Computed values

At the DFT (r2SCAN) level, Hf4BiSbAs2 in P-6m2 shows an average imaginary part of the interband relative permittivity (800–2500 nm) of 35.
At the DFT (r2SCAN) level, monoclinic MgPtAu4 in C2/c, No. 15 shows an average imaginary part of the interband relative permittivity (800–2500 nm) of 30.
According to DFT (r2SCAN), CaFe6Ge6 in P6/mmm has an average imaginary part of the interband relative permittivity (800–2500 nm) of 38.
At the DFT (r2SCAN) level, tetragonal Nb2CuGa in P4/mmm, No. 123 shows an average imaginary part of the interband relative permittivity (800–2500 nm) of 33.
At the DFT (r2SCAN) level, tetragonal Ti2Ru5SiB2 in P4/mbm, No. 127 shows an average imaginary part of the interband relative permittivity (800–2500 nm) of 20.
According to r2SCAN+rVV10, orthorhombic La2InBi in Cmcm, No. 63 has an average imaginary part of the interband relative permittivity (800–2500 nm) of 14.
According to DFT (r2SCAN), monoclinic Pd2Au8In in C2/m, No. 12 has an average imaginary part of the interband relative permittivity (800–2500 nm) of 16.
At the DFT (r2SCAN) level, orthorhombic Ba3Ir3In in Cmcm, No. 63 shows an average imaginary part of the interband relative permittivity (800–2500 nm) of 24.
At the DFT (r2SCAN) level, tetragonal Ru2FeSi in P4/mmm, No. 123 shows an average imaginary part of the interband relative permittivity (800–2500 nm) of 19.
At the DFT (r2SCAN) level, hexagonal Ti4AuAlC2 in P-6m2, No. 187 shows an average imaginary part of the interband relative permittivity (800–2500 nm) of 36.
At the DFT (r2SCAN) level, Y2CoRu3Si4 in P-4m2 shows an average imaginary part of the interband relative permittivity (800–2500 nm) of 23.
At the DFT (r2SCAN) level, monoclinic LaRuSn2 in P21/m, No. 11 shows an average imaginary part of the interband relative permittivity (800–2500 nm) of 24.
According to DFT (r2SCAN), HfPd9Sn2 in P4/mmm has an average imaginary part of the interband relative permittivity (800–2500 nm) of 39.
At the DFT (r2SCAN) level, monoclinic Hf2RuAu6 in C2/m, No. 12 shows an average imaginary part of the interband relative permittivity (800–2500 nm) of 29.
According to DFT (r2SCAN), orthorhombic Zr3Pd4P4 in Immm, No. 71 has an average imaginary part of the interband relative permittivity (800–2500 nm) of 34.
According to DFT (r2SCAN), hexagonal CaLaNi6Pt2B2 in P6/mmm, No. 191 has an average imaginary part of the interband relative permittivity (800–2500 nm) of 38.
According to DFT (r2SCAN), hexagonal Sr5Ga5Si in P-6m2, No. 187 has an average imaginary part of the interband relative permittivity (800–2500 nm) of 22.
According to DFT (r2SCAN), Zr3Rh9Sn3Si2 in P-62m has an average imaginary part of the interband relative permittivity (800–2500 nm) of 30.
According to DFT (r2SCAN), orthorhombic Sc2TiCo3 in Cmmm, No. 65 has an average imaginary part of the interband relative permittivity (800–2500 nm) of 11.
At the DFT (r2SCAN) level, monoclinic Ti6CN in C2/m, No. 12 shows an average imaginary part of the interband relative permittivity (800–2500 nm) of 25.
According to DFT (r2SCAN), monoclinic LaYRu2Sn2 in Cm, No. 8 has an average imaginary part of the interband relative permittivity (800–2500 nm) of 31.
At the r2SCAN+rVV10 level, monoclinic Ba2GaBiP in P21/m, No. 11 shows an average imaginary part of the interband relative permittivity (800–2500 nm) of 6.0.
At the DFT (r2SCAN) level, orthorhombic ScHf in Pmmn, No. 59 shows an average imaginary part of the interband relative permittivity (800–2500 nm) of 28.
At the DFT (r2SCAN) level, tetragonal CoBe3 in I4/mmm, No. 139 shows an average imaginary part of the interband relative permittivity (800–2500 nm) of 13.
According to DFT (r2SCAN), tetragonal LaNb4O6 in P4/mmm, No. 123 has an average imaginary part of the interband relative permittivity (800–2500 nm) of 17.
At the DFT (r2SCAN) level, LaPd2Al4Si in P4/nmm shows an average imaginary part of the interband relative permittivity (800–2500 nm) of 31.
At the DFT (r2SCAN) level, orthorhombic Rh2SnSb in Pmc21, No. 26 shows an average imaginary part of the interband relative permittivity (800–2500 nm) of 21.
At the r2SCAN+rVV10 level, Y3ZnC3 in Pmma shows an average imaginary part of the interband relative permittivity (800–2500 nm) of 19.
According to DFT (r2SCAN), orthorhombic Hf2TiNiIr2Al3 in Amm2, No. 38 has an average imaginary part of the interband relative permittivity (800–2500 nm) of 33.
According to DFT (r2SCAN), rhombohedral SrPt4ZnSb in R-3, No. 148 has an average imaginary part of the interband relative permittivity (800–2500 nm) of 43.
According to DFT (r2SCAN), TaCuAu4 in P4/mmm has an average imaginary part of the interband relative permittivity (800–2500 nm) of 46.
At the DFT (r2SCAN) level, hexagonal La5Sn3I in P63/mcm, No. 193 shows an average imaginary part of the interband relative permittivity (800–2500 nm) of 21.